First-principles data

- orthorhombic Ta2WSi6 in C222, (001)-oriented surface, film thickness 6.5 Å: r²SCAN vacuum work function 4.0 eV
- HfTa in R-3m, (11-20) surface, 9.1 Å film: r²SCAN vacuum work function 3.3 eV
- trigonal TaSiC2 in P3m1, (11-20)-oriented surface, film thickness 6.4 Å: GGA-PBE vacuum work function 3.9 eV
- CoCrS2Br2 in Pmm2, sheet, 2 layers: DFT-LDA vacuum work function 5.8 eV
- 1T-CoTe2, two-dimensional (2D) nanosheet, 2-layer-thick film: DFT-LDA vacuum work function 5.0 eV
- trigonal HfZrTiN3 in P3m1, (11-20)-oriented surface, film thickness 4.7 Å: r²SCAN vacuum work function 3.1 eV
- Au in Im-3m, (110) surface, 11.5 Å film: PBE+D3(BJ) vacuum work function 5.0 eV; vs observed: Au (fcc, Fm-3m): work function 5.2 eV (single crystal, (110) face)
- monoclinic Ni3Bi4 in C2/m, (001)-oriented surface, film thickness 11.1 Å: DFT-LDA vacuum work function 4.2 eV